Calculated properties

With r2SCAN shifted to the HSE06 gap, we obtain for RbTl2ScF6 (P21/c, #14) a n(0) of 1.67, an ε_inf of 2.77, a real part of the complex refractive index at 589 nm of 1.69, a long-wavelength birefringence of 0.017, a birefringence (λ = 589 nm) of 0.019 and an Abbe number Vd of 37. With r2SCAN+rVV10 shifted to the HSE06 gap, we obtain for C9H11NO3S (P-1, #2) a n(0) of 1.73, an ε_inf of 2.98, a real part of the complex refractive index at 589 nm of 1.75, a long-wavelength birefringence of 0.135, a birefringence (λ = 589 nm) of 0.145 and an Abbe number Vd of 37.